First-principles data

Ag4 As1 S6 Sb1 in Cm, #8 by DFT-r2SCAN -> total magnetic moment per atom 0.00 Bohr magnetons per atom